Relaxed structures from a DFT study of V on Pd's site at the 1/2⟨110⟩ edge dislocation in Pd (Fm-3m)

They can include metastable forms and reference structures, such as a clean host or a free molecule. Learned potentials proposed many of the starting structures, and made any amorphous part.

The defect in the dipole's cell (Pd743V), relaxed in PBEsol with the first 504 atoms held:
744
Lattice="42.7653 0 0 0.0709 26.8455 2.3746 0 0 9.4982" pbc="T T T"
Pd 17.099 1.223 0.717
Pd 42.672 1.163 0.729
Pd 2.759 1.301 0.702
Pd 5.615 1.403 0.681
Pd 8.49 1.445 0.675
Pd 11.375 1.429 0.677
Pd 14.242 1.353 0.69
Pd 28.56 7.422 0.691
Pd 31.296 7.415 0.692
Pd 34.032 7.45 0.688
Pd 25.825 7.469 0.686
Pd 36.768 7.527 0.678
Pd 23.094 7.56 0.677
Pd 17.703 7.836 0.699
Pd 2.09 7.926 0.721
Pd 36.985 0.884 0.775
Pd 39.826 1.018 0.753
Pd 15.075 7.994 0.783
Pd 4.701 8.055 0.832
Pd 12.482 8.064 0.921
Pd 9.889 8.043 1.013
Pd 7.291 8.064 0.969
Pd 1.243 3.424 1.444
Pd 15.761 3.484 1.424
Pd 4.111 3.552 1.403
Pd 7.01 3.616 1.367
Pd 9.948 3.619 1.358
Pd 12.875 3.589 1.381
Pd 35.514 3.035 1.523
Pd 38.33 3.146 1.502
Pd 18.623 3.336 1.463
Pd 41.16 3.28 1.475
Pd 27.237 9.691 1.487
Pd 29.941 9.666 1.484
Pd 32.646 9.678 1.485
Pd 35.349 9.732 1.488
Pd 24.538 9.759 1.493
Pd 38.043 9.832 1.492
Pd 21.853 9.876 1.502
Pd 19.187 10.027 1.525
Pd 40.721 9.968 1.505
Pd 0.616 10.122 1.538
Pd 16.535 10.191 1.566
Pd 3.267 10.27 1.586
Pd 5.924 10.349 1.65
Pd 13.882 10.313 1.624
Pd 37.923 16.639 1.573
Pd 40.577 16.795 1.613
Pd 0.483 16.94 1.633
Pd 16.674 16.993 1.633
Pd 3.171 17.056 1.639
Pd 5.872 17.128 1.643
Pd 11.281 17.143 1.644
Pd 13.982 17.092 1.639
Pd 8.577 17.154 1.645
Pd 11.226 10.348 1.686
Pd 8.577 10.352 1.699
Pd 8.475 5.786 1.98
Pd 11.438 5.781 2
Pd 14.426 5.729 2.107
Pd 5.493 5.775 2.059
Pd 39.642 5.413 2.242
Pd 20.17 5.457 2.229
Pd 42.453 5.544 2.21
Pd 17.334 5.599 2.187
Pd 2.546 5.68 2.16
Pd 25.754 5.236 2.28
Pd 28.529 5.183 2.29
Pd 31.3 5.176 2.292
Pd 34.073 5.216 2.284
Pd 22.97 5.331 2.259
Pd 36.852 5.298 2.267
Pd 33.977 11.957 2.293
Pd 36.66 12.037 2.307
Pd 20.579 12.222 2.337
Pd 39.332 12.167 2.324
Pd 41.996 12.32 2.348
Pd 4.317 26.004 2.342
Pd 12.827 26.043 2.337
Pd 7.152 26.075 2.332
Pd 9.99 26.089 2.332
Pd 17.918 12.384 2.362
Pd 1.894 12.47 2.375
Pd 15.253 12.525 2.39
Pd 4.564 12.58 2.404
Pd 7.238 12.622 2.434
Pd 9.909 12.623 2.443
Pd 12.581 12.602 2.422
Pd 39.099 18.989 2.442
Pd 4.473 19.346 2.444
Pd 15.414 19.299 2.449
Pd 7.209 19.397 2.438
Pd 9.945 19.406 2.438
Pd 12.681 19.374 2.441
Pd 38.553 25.603 2.409
Pd 41.402 25.748 2.385
Pd 1.48 25.888 2.362
Pd 15.665 25.943 2.352
Pd 41.786 19.131 2.461
Pd 1.74 19.254 2.455
Pd 9.933 1.444 3.05
Pd 21.734 7.62 3.048
Pd 38.132 7.58 3.047
Pd 40.849 7.706 3.042
Pd 38.405 0.949 3.139
Pd 41.248 1.09 3.115
Pd 1.333 1.235 3.09
Pd 15.671 1.293 3.078
Pd 4.186 1.359 3.065
Pd 7.05 1.432 3.051
Pd 12.811 1.399 3.056
Pd 27.192 7.44 3.064
Pd 29.928 7.414 3.066
Pd 32.664 7.428 3.065
Pd 24.458 7.51 3.056
Pd 35.4 7.484 3.058
Pd 0.767 7.849 3.065
Pd 19.036 7.759 3.056
Pd 16.382 7.917 3.107
Pd 3.401 8 3.143
Pd 37.971 14.367 3.131
Pd 13.777 8.047 3.224
Pd 40.634 14.519 3.158
Pd 0.533 14.671 3.181
Pd 16.62 14.729 3.186
Pd 3.207 14.797 3.197
Pd 13.942 14.833 3.203
Pd 5.89 14.87 3.212
Pd 8.575 14.893 3.223
Pd 11.259 14.882 3.219
Pd 3.027 21.535 3.233
Pd 5.805 21.612 3.218
Pd 8.577 21.646 3.212
Pd 11.348 21.633 3.215
Pd 14.124 21.575 3.226
Pd 5.997 8.076 3.279
Pd 40.196 21.293 3.289
Pd 0.238 21.423 3.258
Pd 8.589 8.047 3.383
Pd 11.187 8.053 3.356
Pd 8.476 3.621 3.733
Pd 11.417 3.611 3.74
Pd 17.194 3.412 3.819
Pd 42.581 3.352 3.835
Pd 2.674 3.493 3.799
Pd 14.322 3.546 3.776
Pd 5.555 3.595 3.758
Pd 34.11 2.994 3.905
Pd 36.921 3.086 3.888
Pd 39.743 3.211 3.863
Pd 20.046 3.261 3.853
Pd 25.887 9.719 3.865
Pd 28.589 9.673 3.86
Pd 31.293 9.667 3.858
Pd 33.998 9.699 3.861
Pd 23.193 9.812 3.871
Pd 36.698 9.776 3.864
Pd 20.518 9.949 3.886
Pd 39.384 9.897 3.871
Pd 42.053 10.044 3.894
Pd 17.86 10.109 3.918
Pd 1.941 10.2 3.935
Pd 4.595 10.321 3.991
Pd 12.553 10.34 4.032
Pd 15.209 10.262 3.968
Pd 39.249 16.718 3.97
Pd 41.91 16.87 4
Pd 1.825 17.003 4.012
Pd 15.33 17.049 4.011
Pd 4.52 17.098 4.015
Pd 7.224 17.146 4.019
Pd 12.632 17.124 4.016
Pd 9.929 17.153 4.02
Pd 41.49 23.557 4.024
Pd 1.553 23.69 3.998
Pd 15.594 23.741 3.99
Pd 4.367 23.796 3.978
Pd 12.782 23.831 3.973
Pd 7.174 23.86 3.968
Pd 9.977 23.872 3.967
Pd 9.901 10.349 4.076
Pd 7.252 10.355 4.055
Pd 38.644 23.414 4.054
Pd 6.989 5.788 4.382
Pd 9.954 5.783 4.352
Pd 12.933 5.767 4.423
Pd 4.006 5.738 4.491
Pd 15.892 5.67 4.529
Pd 24.363 5.279 4.645
Pd 21.572 5.391 4.62
Pd 38.245 5.352 4.63
Pd 18.758 5.527 4.585
Pd 41.043 5.477 4.601
Pd 1.108 5.613 4.563
Pd 29.914 5.174 4.666
Pd 32.686 5.19 4.664
Pd 35.461 5.252 4.652
Pd 35.319 11.989 4.675
Pd 37.998 12.097 4.69
Pd 40.665 12.242 4.71
Pd 19.249 12.303 4.723
Pd 0.562 12.397 4.736
Pd 42.824 25.82 4.747
Pd 17.086 25.878 4.738
Pd 2.899 25.951 4.726
Pd 5.735 26.046 4.71
Pd 14.246 25.999 4.718
Pd 8.571 26.089 4.706
Pd 11.409 26.073 4.708
Pd 3.228 12.533 4.763
Pd 16.587 12.46 4.75
Pd 5.901 12.609 4.794
Pd 8.574 12.625 4.817
Pd 11.244 12.617 4.81
Pd 13.917 12.572 4.78
Pd 40.437 19.062 4.831
Pd 0.378 19.195 4.834
Pd 3.105 19.305 4.824
Pd 14.048 19.342 4.819
Pd 5.841 19.377 4.815
Pd 8.577 19.406 4.812
Pd 11.313 19.395 4.813
Pd 37.128 25.535 4.797
Pd 39.978 25.675 4.771
Pd 5.615 1.403 5.43
Pd 8.49 1.445 5.424
Pd 11.375 1.429 5.426
Pd 14.242 1.353 5.44
Pd 28.56 7.422 5.44
Pd 31.296 7.415 5.441
Pd 34.032 7.45 5.437
Pd 25.825 7.469 5.435
Pd 36.768 7.527 5.427
Pd 23.094 7.56 5.426
Pd 39.493 7.641 5.417
Pd 20.381 7.686 5.423
Pd 17.703 7.836 5.448
Pd 42.196 7.776 5.423
Pd 36.985 0.884 5.524
Pd 39.826 1.018 5.502
Pd 17.099 1.223 5.466
Pd 42.672 1.163 5.478
Pd 2.759 1.301 5.452
Pd 2.09 7.926 5.47
Pd 15.075 7.994 5.532
Pd 36.638 14.301 5.492
Pd 39.303 14.441 5.519
Pd 41.965 14.597 5.545
Pd 4.701 8.055 5.581
Pd 1.869 14.739 5.564
Pd 17.954 14.658 5.551
Pd 4.548 14.841 5.579
Pd 15.282 14.788 5.569
Pd 7.233 14.886 5.593
Pd 9.917 14.891 5.597
Pd 12.601 14.864 5.586
Pd 41.603 21.359 5.647
Pd 1.634 21.482 5.619
Pd 15.515 21.529 5.611
Pd 4.417 21.579 5.599
Pd 7.191 21.635 5.588
Pd 9.963 21.645 5.587
Pd 12.735 21.609 5.594
Pd 7.291 8.064 5.718
Pd 12.482 8.064 5.67
Pd 38.778 21.224 5.683
Pd 9.889 8.043 5.763
Pd 7.01 3.616 6.116
Pd 9.948 3.619 6.107
Pd 12.875 3.589 6.13
Pd 18.623 3.336 6.212
Pd 41.16 3.28 6.225
Pd 1.243 3.424 6.193
Pd 15.761 3.484 6.173
Pd 4.111 3.552 6.153
Pd 27.237 9.691 6.236
Pd 29.941 9.666 6.233
Pd 32.646 9.678 6.234
Pd 35.349 9.732 6.237
Pd 24.538 9.759 6.242
Pd 38.043 9.832 6.241
Pd 35.514 3.035 6.272
Pd 38.33 3.146 6.251
Pd 21.853 9.876 6.251
Pd 19.187 10.027 6.274
Pd 40.721 9.968 6.254
Pd 0.616 10.122 6.287
Pd 16.535 10.191 6.316
Pd 3.267 10.27 6.336
Pd 37.923 16.639 6.322
Pd 5.771 23.834 6.346
Pd 8.575 23.873 6.341
Pd 11.379 23.858 6.343
Pd 5.924 10.349 6.399
Pd 11.226 10.348 6.435
Pd 13.882 10.313 6.373
Pd 8.577 10.352 6.448
Pd 40.577 16.795 6.362
Pd 0.483 16.94 6.382
Pd 16.674 16.993 6.382
Pd 3.171 17.056 6.388
Pd 5.872 17.128 6.392
Pd 11.281 17.143 6.393
Pd 13.982 17.092 6.388
Pd 8.577 17.154 6.395
Pd 40.069 23.486 6.413
Pd 0.141 23.626 6.385
Pd 2.961 23.748 6.362
Pd 14.187 23.792 6.355
Pd 8.475 5.786 6.729
Pd 11.438 5.781 6.749
Pd 5.493 5.775 6.808
Pd 17.334 5.599 6.937
Pd 2.546 5.68 6.909
Pd 14.426 5.729 6.856
Pd 25.754 5.236 7.029
Pd 28.529 5.183 7.039
Pd 31.3 5.176 7.041
Pd 34.073 5.216 7.034
Pd 22.97 5.331 7.008
Pd 36.852 5.298 7.016
Pd 39.642 5.413 6.991
Pd 20.17 5.457 6.978
Pd 42.453 5.544 6.959
Pd 33.977 11.957 7.042
Pd 36.66 12.037 7.057
Pd 20.579 12.222 7.086
Pd 39.332 12.167 7.073
Pd 41.996 12.32 7.097
Pd 17.918 12.384 7.111
Pd 1.894 12.47 7.124
Pd 15.253 12.525 7.139
Pd 41.402 25.748 7.134
Pd 1.48 25.888 7.111
Pd 15.665 25.943 7.102
Pd 4.317 26.004 7.091
Pd 12.827 26.043 7.086
Pd 7.152 26.075 7.082
Pd 9.99 26.089 7.081
Pd 4.564 12.58 7.153
Pd 7.238 12.622 7.183
Pd 9.909 12.623 7.192
Pd 12.581 12.602 7.171
Pd 39.099 18.989 7.191
Pd 41.786 19.131 7.21
Pd 1.74 19.254 7.204
Pd 4.473 19.346 7.193
Pd 15.414 19.299 7.198
Pd 7.209 19.397 7.187
Pd 9.945 19.406 7.187
Pd 12.681 19.374 7.19
Pd 38.553 25.603 7.159
Pd 1.333 1.235 7.839
Pd 15.671 1.293 7.827
Pd 4.186 1.359 7.814
Pd 7.05 1.432 7.799
Pd 9.933 1.444 7.799
Pd 12.811 1.399 7.805
Pd 27.192 7.44 7.813
Pd 29.928 7.414 7.815
Pd 32.664 7.428 7.814
Pd 24.458 7.51 7.805
Pd 35.4 7.484 7.807
Pd 21.734 7.62 7.797
Pd 38.132 7.58 7.796
Pd 40.849 7.706 7.791
Pd 0.767 7.849 7.814
Pd 19.036 7.759 7.804
Pd 38.405 0.949 7.887
Pd 41.248 1.09 7.864
Pd 16.382 7.917 7.856
Pd 3.401 8 7.892
Pd 37.971 14.367 7.88
Pd 40.634 14.519 7.907
Pd 0.533 14.671 7.93
Pd 16.62 14.729 7.935
Pd 3.207 14.797 7.946
Pd 13.777 8.047 7.973
Pd 5.997 8.076 8.028
Pd 13.942 14.833 7.953
Pd 5.89 14.87 7.961
Pd 8.575 14.893 7.972
Pd 11.259 14.883 7.968
Pd 40.196 21.293 8.038
Pd 0.238 21.423 8.007
Pd 3.027 21.535 7.982
Pd 5.805 21.612 7.967
Pd 8.577 21.646 7.961
Pd 11.348 21.633 7.964
Pd 14.124 21.575 7.975
Pd 8.589 8.047 8.132
Pd 11.187 8.053 8.105
Pd 2.674 3.493 8.548
Pd 14.322 3.546 8.525
Pd 5.555 3.595 8.507
Pd 8.476 3.621 8.482
Pd 11.417 3.611 8.489
Pd 36.921 3.086 8.637
Pd 39.743 3.211 8.612
Pd 20.046 3.261 8.602
Pd 17.194 3.412 8.568
Pd 42.581 3.352 8.584
Pd 25.887 9.719 8.614
Pd 28.589 9.673 8.609
Pd 31.293 9.667 8.607
Pd 33.998 9.699 8.61
Pd 23.193 9.812 8.62
Pd 36.698 9.776 8.613
Pd 20.518 9.949 8.635
Pd 39.384 9.897 8.62
Pd 42.053 10.044 8.642
Pd 34.11 2.994 8.654
Pd 17.86 10.109 8.667
Pd 1.941 10.2 8.684
Pd 4.595 10.321 8.74
Pd 15.209 10.262 8.717
Pd 39.249 16.718 8.719
Pd 41.91 16.87 8.749
Pd 1.553 23.69 8.748
Pd 15.594 23.741 8.739
Pd 4.367 23.796 8.727
Pd 12.782 23.831 8.722
Pd 7.174 23.86 8.717
Pd 9.977 23.872 8.716
Pd 9.901 10.349 8.825
Pd 12.553 10.34 8.781
Pd 7.252 10.355 8.804
Pd 1.825 17.003 8.761
Pd 15.33 17.049 8.76
Pd 4.52 17.098 8.764
Pd 7.224 17.146 8.768
Pd 12.632 17.124 8.765
Pd 9.929 17.153 8.769
Pd 38.644 23.414 8.804
Pd 41.49 23.557 8.773
Pd 6.989 5.788 9.131
Pd 9.954 5.783 9.101
Pd 4.006 5.738 9.24
Pd 12.933 5.767 9.172
Pd 18.758 5.527 9.334
Pd 1.108 5.613 9.312
Pd 15.892 5.67 9.278
Pd 29.914 5.174 9.415
Pd 32.686 5.19 9.413
Pd 24.363 5.279 9.394
Pd 35.461 5.252 9.401
Pd 21.572 5.391 9.368
Pd 38.245 5.352 9.379
Pd 41.043 5.477 9.35
Pd 35.319 11.989 9.424
Pd 37.998 12.097 9.438
Pd 40.665 12.242 9.459
Pd 19.249 12.303 9.472
Pd 0.562 12.397 9.485
Pd 3.228 12.533 9.512
Pd 16.587 12.46 9.499
Pd 5.901 12.609 9.543
Pd 13.917 12.572 9.529
Pd 37.128 25.535 9.546
Pd 39.978 25.675 9.52
Pd 42.824 25.82 9.496
Pd 17.086 25.878 9.487
Pd 2.899 25.951 9.474
Pd 5.735 26.046 9.459
Pd 14.246 25.999 9.467
Pd 8.571 26.089 9.455
Pd 11.409 26.073 9.457
Pd 8.574 12.625 9.566
Pd 11.244 12.617 9.559
Pd 40.437 19.062 9.58
Pd 0.378 19.195 9.583
Pd 3.105 19.305 9.573
Pd 14.048 19.342 9.568
Pd 5.841 19.377 9.564
Pd 8.577 19.406 9.561
Pd 11.313 19.395 9.562
Pd 39.493 7.641 10.166
Pd 20.381 7.686 10.172
Pd 42.196 7.776 10.172
Pd 36.638 14.301 10.241
Pd 39.303 14.441 10.268
Pd 41.965 14.597 10.294
Pd 1.869 14.739 10.313
Pd 17.954 14.658 10.3
Pd 4.548 14.841 10.328
Pd 15.282 14.788 10.318
Pd 7.233 14.886 10.342
Pd 9.917 14.891 10.346
Pd 12.601 14.864 10.335
Pd 4.417 21.579 10.348
Pd 7.191 21.635 10.337
Pd 9.963 21.645 10.336
Pd 12.735 21.609 10.343
Pd 38.778 21.224 10.432
Pd 41.603 21.359 10.396
Pd 1.634 21.482 10.368
Pd 15.515 21.529 10.36
Pd 0.141 23.626 11.134
Pd 2.961 23.748 11.111
Pd 5.771 23.834 11.095
Pd 14.187 23.792 11.104
Pd 8.575 23.873 11.09
Pd 11.379 23.858 11.092
Pd 40.069 23.486 11.162
Pd 19.957 1.066 0.744
Pd 28.482 0.746 0.804
Pd 31.324 0.743 0.805
Pd 25.638 0.806 0.798
Pd 34.154 0.784 0.796
Pd 22.801 0.921 0.776
Pd 29.905 2.95 1.539
Pd 27.098 2.982 1.533
Pd 32.71 2.968 1.537
Pd 24.287 3.064 1.521
Pd 21.464 3.187 1.494
Pd 35.267 16.509 1.519
Pd 24.652 16.551 1.518
Pd 21.996 16.677 1.572
Pd 19.343 16.852 1.61
Pd 28.654 18.79 2.116
Pd 31.259 18.766 2.121
Pd 33.852 18.742 2.243
Pd 26.061 18.865 2.182
Pd 28.608 11.941 2.28
Pd 31.291 11.929 2.281
Pd 25.927 11.985 2.295
Pd 23.249 12.075 2.316
Pd 36.455 18.836 2.374
Pd 23.452 18.861 2.361
Pd 20.816 19.039 2.439
Pd 24.242 25.488 2.439
Pd 35.702 25.474 2.437
Pd 21.38 25.64 2.403
Pd 18.517 25.802 2.375
Pd 18.131 19.188 2.456
Pd 27.086 25.412 2.471
Pd 29.962 25.376 2.465
Pd 32.842 25.395 2.457
Pd 21.38 0.991 3.135
Pd 18.529 1.145 3.105
Pd 27.284 14.228 3.068
Pd 29.954 14.202 3.055
Pd 32.625 14.201 3.072
Pd 24.614 14.287 3.104
Pd 35.301 14.25 3.103
Pd 21.946 14.411 3.136
Pd 29.902 0.738 3.18
Pd 27.06 0.776 3.175
Pd 32.737 0.753 3.176
Pd 35.569 0.828 3.161
Pd 24.22 0.86 3.165
Pd 19.284 14.578 3.162
Pd 22.595 21.191 3.333
Pd 37.347 21.155 3.335
Pd 19.729 21.347 3.284
Pd 16.914 21.478 3.251
Pd 34.416 21.05 3.424
Pd 25.577 21.099 3.418
Pd 31.427 21.033 3.506
Pd 28.422 21.053 3.476
Pd 25.978 16.519 3.845
Pd 28.631 16.485 3.798
Pd 31.278 16.471 3.805
Pd 25.694 3.017 3.905
Pd 28.503 2.96 3.913
Pd 31.308 2.952 3.914
Pd 22.877 3.122 3.885
Pd 33.935 16.476 3.861
Pd 23.322 16.603 3.923
Pd 36.594 16.566 3.923
Pd 20.671 16.769 3.968
Pd 18.01 16.928 3.998
Pd 21.291 23.454 4.047
Pd 18.43 23.613 4.015
Pd 32.884 23.205 4.132
Pd 24.165 23.305 4.099
Pd 35.778 23.28 4.094
Pd 29.952 23.2 4.153
Pd 27.043 23.25 4.179
Pd 27.347 18.776 4.529
Pd 29.949 18.79 4.477
Pd 32.551 18.751 4.548
Pd 27.142 5.204 4.662
Pd 29.949 11.93 4.653
Pd 32.634 11.938 4.66
Pd 24.587 12.02 4.679
Pd 27.267 11.954 4.66
Pd 21.912 12.142 4.7
Pd 24.76 18.82 4.656
Pd 35.147 18.775 4.688
Pd 37.768 18.912 4.791
Pd 22.146 18.956 4.782
Pd 19.483 19.119 4.826
Pd 16.776 19.249 4.829
Pd 28.531 25.399 4.848
Pd 31.405 25.381 4.834
Pd 34.273 25.425 4.822
Pd 25.651 25.456 4.842
Pd 22.803 25.569 4.796
Pd 19.946 25.722 4.762
Pd 28.62 14.207 5.433
Pd 31.289 14.198 5.435
Pd 25.641 0.803 5.548
Pd 34.153 0.784 5.544
Pd 22.801 0.919 5.526
Pd 19.955 1.068 5.495
Pd 25.949 14.242 5.459
Pd 33.963 14.218 5.462
Pd 23.278 14.337 5.496
Pd 20.615 14.493 5.523
Pd 28.48 0.745 5.553
Pd 31.321 0.739 5.554
Pd 18.319 21.416 5.64
Pd 35.892 21.093 5.747
Pd 21.156 21.271 5.683
Pd 24.058 21.126 5.766
Pd 29.963 21.042 5.898
Pd 32.915 21.032 5.854
Pd 27.019 21.051 5.878
Pd 21.465 3.186 6.244
Pd 27.305 16.487 6.191
Pd 29.951 16.479 6.171
Pd 32.604 16.467 6.204
Pd 29.905 2.948 6.289
Pd 27.098 2.979 6.284
Pd 32.709 2.968 6.286
Pd 24.288 3.061 6.271
Pd 24.65 16.54 6.26
Pd 35.266 16.51 6.268
Pd 21.995 16.68 6.32
Pd 19.342 16.852 6.359
Pd 37.214 23.343 6.447
Pd 19.855 23.536 6.405
Pd 17.01 23.68 6.375
Pd 25.597 23.248 6.527
Pd 28.507 23.215 6.544
Pd 31.432 23.202 6.522
Pd 34.337 23.232 6.49
Pd 22.719 23.376 6.45
Pd 28.642 18.791 6.871
Pd 31.249 18.771 6.875
Pd 28.608 11.939 7.03
Pd 31.291 11.929 7.029
Pd 25.927 11.981 7.045
Pd 33.847 18.746 6.992
Pd 26.046 18.771 6.967
Pd 23.248 12.072 7.064
Pd 36.452 18.836 7.123
Pd 23.45 18.867 7.103
Pd 18.516 25.802 7.124
Pd 20.818 19.041 7.187
Pd 18.132 19.188 7.204
Pd 27.09 25.412 7.219
Pd 29.973 25.384 7.217
Pd 32.845 25.396 7.206
Pd 24.225 25.499 7.197
Pd 35.702 25.473 7.185
Pd 21.371 25.644 7.155
Pd 27.285 14.229 7.819
Pd 29.953 14.201 7.804
Pd 32.625 14.2 7.82
Pd 29.902 0.734 7.93
Pd 24.223 0.85 7.913
Pd 27.059 0.763 7.927
Pd 32.739 0.756 7.926
Pd 35.57 0.829 7.91
Pd 21.381 0.99 7.885
Pd 18.529 1.145 7.855
Pd 24.614 14.279 7.852
Pd 35.301 14.25 7.852
Pd 21.945 14.407 7.884
Pd 19.284 14.577 7.911
Pd 19.729 21.347 8.035
Pd 16.914 21.477 7.998
Pd 22.603 21.189 8.1
Pd 37.348 21.155 8.081
Pd 34.414 21.05 8.176
Pd 31.437 21.032 8.275
Pd 25.617 21.056 8.282
Pd 28.496 21.057 8.307
Pd 22.879 3.12 8.632
Pd 25.982 16.519 8.602
Pd 28.621 16.503 8.554
Pd 31.274 16.467 8.553
Pd 33.934 16.475 8.609
Pd 25.694 3.014 8.652
Pd 28.502 2.957 8.661
Pd 31.307 2.953 8.663
Pd 23.319 16.59 8.667
Pd 36.594 16.566 8.671
Pd 20.668 16.766 8.716
Pd 18.009 16.927 8.747
Pd 35.78 23.28 8.843
Pd 21.286 23.454 8.801
Pd 18.428 23.613 8.764
Pd 27.06 23.199 8.929
Pd 29.979 23.215 8.909
Pd 32.892 23.21 8.887
Pd 24.161 23.293 8.853
Pd 29.945 18.779 9.229
Pd 32.552 18.746 9.297
Pd 27.322 18.886 9.305
Pd 27.142 5.203 9.41
Pd 29.948 11.931 9.403
Pd 32.634 11.937 9.409
Pd 24.588 12.021 9.43
Pd 27.267 11.96 9.411
Pd 21.913 12.14 9.449
Pd 24.728 18.779 9.408
Pd 35.148 18.775 9.437
Pd 22.132 18.95 9.535
Pd 37.768 18.912 9.539
Pd 22.802 25.564 9.548
Pd 19.944 25.723 9.514
Pd 19.476 19.118 9.575
Pd 16.774 19.248 9.577
Pd 25.66 25.433 9.583
Pd 28.53 25.39 9.594
Pd 31.415 25.387 9.59
Pd 34.278 25.428 9.574
Pd 28.618 14.218 10.182
Pd 31.289 14.194 10.183
Pd 33.964 14.216 10.21
Pd 23.279 14.335 10.245
Pd 25.949 14.256 10.209
Pd 20.615 14.492 10.272
Pd 21.151 21.271 10.431
Pd 18.314 21.416 10.389
Pd 24.091 21.105 10.521
Pd 35.9 21.093 10.495
Pd 32.923 21.031 10.605
V 27.133 21.092 10.635
Pd 29.918 21.034 10.654
Pd 27.301 16.517 10.942
Pd 29.953 16.477 10.918
Pd 32.606 16.462 10.951
Pd 17.009 23.681 11.125
Pd 25.656 23.184 11.23
Pd 34.34 23.232 11.24
Pd 37.215 23.344 11.197
Pd 22.736 23.368 11.194
Pd 19.855 23.536 11.154
Pd 28.458 23.172 11.27
Pd 31.419 23.199 11.272
